Simulation summary

rock salt AlN with Ca on 8.33% of the cation sites and Ge on 8.33% of the cation sites (stress-free, one quasi-random Al40Ca4Ge4N48 cell) was studied in r²SCAN+rVV10, where its volume per cation site equals 17.54 Å³.
wurtzite AlN with B on 4.17% of the cation sites ((0001) film at 0% biaxial strain, one quasi-random Al46B2N48 cell, lowest unconstrained path found for polarization reversal in 48 formula units) was studied in r²SCAN+rVV10, where its volume per cation site (at the transition state) equals 20.63 Å³, its c/a ratio (at the transition state) equals 1.627 and its calculated band gap (at the transition state) equals 4.5 eV.